Simulation summary

We ran DFT (r2SCAN) on the Sc-Ru-In compound ScRu<sub>2</sub>In [Fm-3m] and found that its magnetisation is 0.070 T and its spin polarisation at Fermi level is -19 %.